Task: estimate the r2SCAN+rVV10 result for orthorhombic AgSeF5 [Pnma, orthorhombic].
Answer: average net Bader charge per Ag atom 0.85 e, average net Bader charge per Se atom 2.43 e and average net Bader charge per F atom -0.66 e